HgSn3SbAs (P21/m); r²SCAN+rVV10, harmonic; 1D u$_{rms}$(Sn) at 298 K (r2SCAN+rVV10): 0.1331 Å